Task: estimate the r²SCAN result for a P_Si center (site 6 of 8) in SnGeSi4 (P3m1, no. 156) (4.17% P).
Answer: theoretical widest gap near the Fermi level 0.281 eV and theoretical gap between filled and empty levels 0.000 eV